Calculated properties

LaMoN₃ (P2₁/m) by PET-OMAD-S (machine-learned potential) => E_f -0.8 eV atom⁻¹
K₂HOCl (P2₁/m) by PBEsol => E_f -1.6 eV atom⁻¹
MgBi₂ (C2/m) by LDA => E_f -0.1 eV atom⁻¹
AuCu₂In₄ (C2/m) by HSE06 (remark: doubtful: it includes the strain energy of another functional's geometry) => E_f -0.1 eV atom⁻¹
CrGaSe₃ (P2₁/m), two-dimensional crystal, 1L nanosheet by r2SCAN+rVV10 => E_f -0.7 eV atom⁻¹
La₄Cu₈Ge₂Sb₅P (I-42m) by r²SCAN => E_f -0.6 eV atom⁻¹
Sc₅SiSe₄ (I4/m) by PET-MAD-S 1.6 (machine-learned potential) => E_f -1.7 eV atom⁻¹
BaLa₅Sb₆ (C2/m) by PBEsol => E_f -1.2 eV atom⁻¹
double perovskite LiLa₂ReO₆ by HSE06 => E_f -2.7 eV atom⁻¹
Ag₃Cu (P4/nmm) by HSE06 (remark: doubtful: it includes the strain energy of another functional's geometry) => E_f 0.0 eV atom⁻¹
NaAgZn2In2S6 (Pm) by PET-MAD-S 1.6 (machine-learned potential) => E_f -0.9 eV atom⁻¹
Hf₅ZrZn₂P₂ (Cm) by PBEsol => E_f -0.6 eV atom⁻¹
TaW5Au2 (P-4m2) by r²SCAN => E_f 0.3 eV atom⁻¹
Ag₂TeI₄ (I4/m) by r2SCAN+rVV10 (remark: doubtful: it includes the strain energy of another functional's geometry) => E_f -0.4 eV atom⁻¹
CaMnRhP2 (I-4m2) by LDA (remark: doubtful: it includes the strain energy of another functional's geometry) => E_f -1.0 eV atom⁻¹
Sr₄Ag₆AlGaSn₈ (I-42m) by PET-OMat-S (machine-learned potential) => E_f -0.4 eV atom⁻¹
SrCu₂O₃ (Pmmn) by LDA (remark: doubtful: it includes the strain energy of another functional's geometry) => E_f -1.6 eV atom⁻¹
Mg₃Y₃ZnSi₂ (P-62m) by PET-OMat-S (machine-learned potential) => E_f -0.5 eV atom⁻¹
Mo3S3SeTe2 (Cm) by rVV10 => E_f -0.6 eV atom⁻¹
Rb₄GeO₄ (P-1) by MS2 (remark: doubtful: it includes the strain energy of another functional's geometry) => E_f -1.6 eV atom⁻¹
Hf₂TiSnS₄Se₄ (C2/m) by rev-vdW-DF2 => E_f -1.2 eV atom⁻¹
Ti₆GaC (R-3) by LDA (remark: doubtful: it includes the strain energy of another functional's geometry) => E_f -0.4 eV atom⁻¹
SnBiSe (P3m1), two-dimensional crystal, 1L nanosheet by r2SCAN+rVV10 => E_f -0.1 eV atom⁻¹
Ti5Sb (Cmmm) by PET-OMat-S (machine-learned potential) => E_f -0.2 eV atom⁻¹